Our DFT code (PBE) run on Ag(111)-supported Au layer finished: E_exch with layer 2 (minimum) = -0.04 eV, height of OH above the scaling line = 0.10 eV, η(ORR) = 0.734 V, dissolution potential = 1.55 V
Our DFT code (PBE) run on Cu3Ga/Cu(111) at −1% strain, 150 °C, 10000 Pa finished: E_exch with layer 2 (minimum) = 0.35 eV, O + H barrier height = 0.96 eV, base-10 logarithm of the cleaning time in seconds = 3.45
VASP (RPBE) run on +0.5% strained Os(0001) at 100 Pa and 25 °C finished: E_exch with layer 2 (minimum) = 0.00 eV, O + H barrier height = 1.49 eV, base-10 logarithm of the cleaning time in seconds = 11.1
RPBE run on Pt/Ru(0001) at −1.5% strain, 400 °C, 3 Pa finished: E_exch with layer 2 (minimum) = 0.99 eV, O + H barrier height = 0.71 eV, E_act for OH + H = 0.29 eV